Computed values

We ran r2SCAN on τ-Ni21Sn2B6 and found that its formation energy from the elements is -0.3 eV atom⁻¹.